- InScZnO₄ (space group R3m), Al_In, 1/4 substitution: r²SCANh calculated widest band gap in the vicinity of the Fermi level 3.307 eV, calculated E_LUMO − E_HOMO 3.307 eV